Computed values

CoTeSeCl (No. 12)
functional: r2SCAN+rVV10, from the optical spectrum
free-carrier plasma frequency ωp: 2.61 eV

LiZnGe (No. 129), wavelength: 633, thickness: 10
functional: PBEsol, from the optical spectrum
free-carrier plasma frequency ωp: 6.02 eV

KThSe4 (No. 65)
functional: r2SCAN+rVV10, from the optical spectrum
free-carrier plasma frequency ωp: 5.02 eV

LiBiSb2 (No. 164), wavelength: 350, thickness: 10
functional: PBEsol, from the optical spectrum
free-carrier plasma frequency ωp: 9.93 eV